Computed values

DFT-HSE06 predicts that an In dangling bond (backed by two As and two O) with added F near the interface of Al2O3 on In-terminated InAs(001) (1.0 Å into the InAs from interface 1, the upper cation-terminated (001) face of InAs against Al2O3) (remark: one site in one model; shallow levels aren't counted; a lower structure may be missing; the passivant also bonds to other atoms) has a stable charge across the gap of InAs of 0.00 e.

HISS gives an In vacancy near the interface of HfO2 on In-terminated InAs(001) (0.2 Å into the InAs from interface 2, the lower cation-terminated (001) face of InAs against HfO2, at a site bonded to 2 As + 3 O) (remark: one site in one model; shallow levels aren't counted; includes a wider rearrangement of the stack; the defect moves or rebonds away from this site) a stable charge across the gap of InAs of 1 e.